First-principles data

HSE gives a slab model of the (11-20) surface of CdInSbSe (ca. 9 Å thick, in the ordered crystal's own setting, outermost Sb sites occupied by P) an ionisation energy of 5.74 eV.

GAM gives an ultrathin sheet of HfSn2Se6 an ionisation energy of 6.12 eV.

LDA gives the (110) surface of BeCN2 in I-42d, No. 122 (10.9 Å slab) an ionisation energy of 6.62 eV.

r2SCAN+D4 predicts that an ultrathin sheet of BiSb3SeTe5 in Cm, No. 8 (number of layers: 2) (remark: doubtful) has an ionisation energy of 4.79 eV.

GGA-PBEsol gives the (010) surface of NaC in Immm, No. 71 (13.5 Å slab) an ionisation energy of 5.18 eV.

HSE predicts that a slab model of the (110) surface of FrTlCl3 (thickness ≈ 8 Å, I substituted for the outermost Cl) has an ionisation energy of 5.94 eV.

HISS predicts that the (11-20) surface of Mg2CdHgTe4 in P3m1, No. 156 (4.6 Å slab) has an ionisation energy of 6.29 eV.

HSE gives an ultrathin sheet of NiBi2F8 an ionisation energy of 9.18 eV.

HSE gives the (100) surface of MgZnO2 in Pmma (19.1 Å film) an ionisation energy of 6.06 eV.

HSEsol gives the (11-20) surface of Sc2Te3 in R-3, No. 148 (7.0 Å slab) an ionisation energy of 6.10 eV.

HSE gives the (001) surface of Mg2ZnO3 in P4/nmm (12.7 Å film) an ionisation energy of 5.74 eV.

r²SCAN predicts that the (001) surface of K2CdGeSe4 in I-42m, No. 121 (13.6 Å slab) has an ionisation energy of 5.58 eV.

HISS gives the (100) surface of CdZnSSe in Pmn21 (6.1 Å film) an ionisation energy of 6.87 eV.

HISS+SOC gives a neutral Ti-site vacancy (V_Ti) in a sheet of HfTiSnS6 (36 atoms/cell) an ionisation energy of 7.29 eV.

HSE gives the (11-20) surface of LaLuO3 in P6_3/mmc, No. 194 (3.8 Å slab) an ionisation energy of 5.82 eV.

GGA-PBEsol gives the (110) surface of In2SeS in Pmn2_1, No. 31 (7.6 Å slab) an ionisation energy of 5.60 eV.

GGA-PBEsol gives the (001) surface of CdAs2 in P41212 (10.3 Å film) an ionisation energy of 4.61 eV.

GAM predicts that an ultrathin sheet of Sb6S2Se2Te5 in C2/m, No. 12 (number of layers: 2) has an ionisation energy of 4.85 eV.

GGA-PBEsol predicts that the (11-20) surface of SrRuOsO6 in P312, No. 149 (5.3 Å slab) has an ionisation energy of 4.11 eV.

GGA-PBEsol predicts that the (010) surface of In2TeMoO8 in Cmmm, No. 65 (6.9 Å slab) has an ionisation energy of 5.71 eV.

HSEsol predicts that the (100) surface of VCu3O6 in Cmc21 (7.9 Å film) has an ionisation energy of 8.09 eV.

r²SCAN gives the (010) surface of CdSnO3 in P2_1/m, No. 11 (11.4 Å slab) an ionisation energy of 6.04 eV.

r²SCAN predicts that the (100) surface of NaAg2AsO4 in I-42m, No. 121 (9.9 Å slab) has an ionisation energy of 5.66 eV.

rVV10+SOC gives an ultrathin sheet of UO2F2 in R-3m, No. 166 (number of layers: 3) an ionisation energy of 8.89 eV.